Computed values

HSE06 gives BeCd2SeTe2 in Imm2, orthorhombic a heat of formation of -0.57 eV atom⁻¹.
r²SCAN predicts that CeFeGe2 in Cmcm, orthorhombic has a heat of formation of -0.38 eV atom⁻¹.
SevenNet-0 (machine-learned potential) predicts that Co8Fe4SnSi3 in Pm-3m, cubic has a heat of formation of -0.32 eV atom⁻¹.
r²SCAN predicts that CuZr in Pm-3m has a heat of formation of -0.09 eV atom⁻¹.